First-principles data

## LiNi4Cu7 [P4mm], face: (1 1 3)
RPBE results
remark: on (113)
zero-charge potential calculated with the RPBE functional: -0.57 V
C_dl (RPBE): 17.1 μF/cm²

## PtTl [P63/mmc], face: (0 0 1)
RPBE results
remark: on (0001)
zero-charge potential calculated with the RPBE functional: -0.72 V
C_dl (RPBE): 15.3 μF/cm²